First-principles data

Within r2SCAN+U, Cr10Ni3O18 (P-3) is found to have an elastic tensor component C11 of 353 GPa, an elastic tensor component C12 of 142 GPa, an elastic tensor component C13 of 155 GPa, an elastic tensor component C33 of 383 GPa, an elastic tensor component C44 of 128 GPa and an elastic tensor component C14 of -9.2 GPa. Within r2SCAN, Mo4Nb3Ta2 (P-3m1) is found to have an elastic tensor component C11 of 310 GPa, an elastic tensor component C12 of 178 GPa, an elastic tensor component C13 of 182 GPa, an elastic tensor component C33 of 312 GPa, an elastic tensor component C44 of 98.6 GPa and an elastic tensor component C14 of -30.3 GPa. ordered Ge0.0625Si0.9375 (P1) was studied in r2SCAN, where its elastic tensor component C45 equals 0.0 GPa, its elastic tensor component C46 equals 0.0 GPa and its elastic tensor component C56 equals 0.0 GPa. Within r2SCAN, ScMg4Pt5 (P4/mmm) (remark: elastically unstable) is found to have an elastic tensor component C11 of 143 GPa, an elastic tensor component C12 of 155 GPa, an elastic tensor component C13 of 99.3 GPa, an elastic tensor component C33 of 239 GPa, an elastic tensor component C44 of 68.4 GPa and an elastic tensor component C66 of 87.4 GPa. N2NiSc2 (I4/mmm) was studied in r2SCAN, where its elastic tensor component C11 equals 359 GPa, its elastic tensor component C12 equals 98.9 GPa, its elastic tensor component C13 equals 91.5 GPa, its elastic tensor component C33 equals 411 GPa, its elastic tensor component C44 equals 87.5 GPa and its elastic tensor component C66 equals 144 GPa. Within r2SCAN, Sr3Au2Si4 (C2/m) is found to have an elastic tensor component C46 of -5.4 GPa. Al5NiY (P4/mmm) was studied in r2SCAN, where its elastic tensor component C11 equals 217 GPa, its elastic tensor component C12 equals 30.5 GPa, its elastic tensor component C13 equals 40.7 GPa, its elastic tensor component C33 equals 217 GPa, its elastic tensor component C44 equals 59.4 GPa and its elastic tensor component C66 equals 73.1 GPa. Within r2SCAN, Hf2S3 (C2/m) is found to have an elastic tensor component C46 of 18.0 GPa. CoCr2V8 (C2/m) was studied in r2SCAN, where its elastic tensor component C11 equals 285 GPa, its elastic tensor component C12 equals 180 GPa, its elastic tensor component C13 equals 189 GPa, its elastic tensor component C22 equals 290 GPa, its elastic tensor component C23 equals 184 GPa and its elastic tensor component C33 equals 277 GPa. Within r2SCAN, InPd2Zr2 (P4/mbm) is found to have an elastic tensor component C11 of 201 GPa, an elastic tensor component C12 of 114 GPa, an elastic tensor component C13 of 105 GPa, an elastic tensor component C33 of 201 GPa, an elastic tensor component C44 of 55.8 GPa and an elastic tensor component C66 of 59.9 GPa. Within r2SCAN, Ba3O13V4 (C2/c) is found to have an elastic tensor component C11 of 99.5 GPa, an elastic tensor component C12 of 39.0 GPa, an elastic tensor component C13 of 38.7 GPa, an elastic tensor component C22 of 65.5 GPa, an elastic tensor component C23 of 35.5 GPa and an elastic tensor component C33 of 56.4 GPa. Within r2SCAN, BaPtZn2 (Cmcm) is found to have an elastic tensor component C11 of 102 GPa, an elastic tensor component C12 of 29.1 GPa, an elastic tensor component C13 of 60.5 GPa, an elastic tensor component C22 of 79.9 GPa, an elastic tensor component C23 of 30.5 GPa and an elastic tensor component C33 of 77.8 GPa. Within r2SCAN+U, BaF4OV (Pca2_1) is found to have an elastic tensor component C44 of 17.2 GPa, an elastic tensor component C55 of 30.1 GPa and an elastic tensor component C66 of 29.4 GPa. Cu4Ni7Zn (P-1) was studied in r2SCAN, where its elastic tensor component C24 equals 1.3 GPa, its elastic tensor component C25 equals -35.2 GPa, its elastic tensor component C26 equals -0.4 GPa, its elastic tensor component C34 equals -0.3 GPa, its elastic tensor component C35 equals 2.2 GPa and its elastic tensor component C36 equals 0.2 GPa. Fe2Ni2PdPt2 (C2/m) was studied in r2SCAN, where its elastic tensor component C46 equals 11.6 GPa. Within r2SCAN, Ca3C3S (Cm) is found to have an elastic tensor component C11 of 145 GPa, an elastic tensor component C12 of 31.3 GPa, an elastic tensor component C13 of 42.0 GPa, an elastic tensor component C22 of 147 GPa, an elastic tensor component C23 of 30.8 GPa and an elastic tensor component C33 of 67.2 GPa. Within r2SCAN, BeMgP4Si2 (I-4) is found to have an elastic tensor component C11 of 137 GPa, an elastic tensor component C12 of 59.2 GPa, an elastic tensor component C13 of 65.8 GPa, an elastic tensor component C33 of 137 GPa, an elastic tensor component C44 of 66.8 GPa and an elastic tensor component C66 of 61.8 GPa. Eu2O2(SO4) (C2/c) was studied in r2SCAN, where its elastic tensor component C11 equals 167 GPa, its elastic tensor component C12 equals 98.2 GPa, its elastic tensor component C13 equals 83.5 GPa, its elastic tensor component C22 equals 191 GPa, its elastic tensor component C23 equals 79.2 GPa and its elastic tensor component C33 equals 188 GPa. Hf3Mo2Pd (Cmmm) was studied in r2SCAN, where its elastic tensor component C11 equals 214 GPa, its elastic tensor component C12 equals 129 GPa, its elastic tensor component C13 equals 128 GPa, its elastic tensor component C22 equals 250 GPa, its elastic tensor component C23 equals 132 GPa and its elastic tensor component C33 equals 245 GPa. MgAg4 (C2/m) was studied in r2SCAN, where its elastic tensor component C44 equals 47.1 GPa, its elastic tensor component C55 equals 31.8 GPa, its elastic tensor component C66 equals 25.3 GPa, its elastic tensor component C15 equals 7.4 GPa, its elastic tensor component C25 equals 12.0 GPa and its elastic tensor component C35 equals -20.6 GPa. MgO6TaV2 (P1) was studied in r2SCAN+U, where its elastic tensor component C24 equals 7.9 GPa, its elastic tensor component C25 equals -5.6 GPa, its elastic tensor component C26 equals 1.4 GPa, its elastic tensor component C34 equals 10.2 GPa, its elastic tensor component C35 equals -4.6 GPa and its elastic tensor component C36 equals -0.8 GPa. ordered Sr0.5Ca2.5Mn2GaO8 (Pm) was studied in r2SCAN+U, where its elastic tensor component C11 equals 247 GPa, its elastic tensor component C12 equals 111 GPa, its elastic tensor component C13 equals 78.4 GPa, its elastic tensor component C22 equals 210 GPa, its elastic tensor component C23 equals 139 GPa and its elastic tensor component C33 equals 260 GPa. Within r2SCAN, Hf2In3Zn3 (Pmmm) is found to have an elastic tensor component C44 of 65.9 GPa, an elastic tensor component C55 of 62.8 GPa and an elastic tensor component C66 of 66.2 GPa. Ba2ZnNbO6 (Fm-3m) was studied in r2SCAN, where its elastic tensor component C11 equals 171 GPa, its elastic tensor component C12 equals 104 GPa and its elastic tensor component C44 equals 79.1 GPa. YbPtIn (P-62m) was studied in r2SCAN, where its elastic tensor component C11 equals 142 GPa, its elastic tensor component C12 equals 75.4 GPa, its elastic tensor component C13 equals 79.4 GPa, its elastic tensor component C33 equals 107 GPa and its elastic tensor component C44 equals 44.6 GPa. Within r2SCAN, Pr4Mg5Ge6 (Cmc21) is found to have an elastic tensor component C44 of 43.6 GPa, an elastic tensor component C55 of 49.7 GPa and an elastic tensor component C66 of 57.7 GPa. CoIn8Tm2 (P4/mmm) was studied in r2SCAN, where its elastic tensor component C11 equals 120 GPa, its elastic tensor component C12 equals 40.1 GPa, its elastic tensor component C13 equals 42.0 GPa, its elastic tensor component C33 equals 119 GPa, its elastic tensor component C44 equals 29.7 GPa and its elastic tensor component C66 equals 38.3 GPa. MnO6Se2Sr (P2_1/c) was studied in r2SCAN+U, where its elastic tensor component C44 equals 19.9 GPa, its elastic tensor component C55 equals 15.0 GPa, its elastic tensor component C66 equals 21.6 GPa, its elastic tensor component C15 equals -2.6 GPa, its elastic tensor component C25 equals 1.1 GPa and its elastic tensor component C35 equals -11.1 GPa. NiSe4Te (C2/m) was studied in r2SCAN+rVV10, where its elastic tensor component C11 equals 41.1 GPa, its elastic tensor component C12 equals 23.7 GPa, its elastic tensor component C13 equals 33.8 GPa, its elastic tensor component C22 equals 110 GPa, its elastic tensor component C23 equals 27.9 GPa and its elastic tensor component C33 equals 73.6 GPa. Within r2SCAN, CrRu3 (Imm2) is found to have an elastic tensor component C44 of 143 GPa, an elastic tensor component C55 of 158 GPa and an elastic tensor component C66 of 136 GPa. Within r2SCAN, Cu3RhO6 (R3) is found to have an elastic tensor component C15 of 9.6 GPa. H6I2MgN2 (C2/m) was studied in r2SCAN+rVV10, where its elastic tensor component C44 equals 10.1 GPa, its elastic tensor component C55 equals 9.0 GPa, its elastic tensor component C66 equals 8.6 GPa, its elastic tensor component C15 equals 2.1 GPa, its elastic tensor component C25 equals 1.8 GPa and its elastic tensor component C35 equals 1.1 GPa.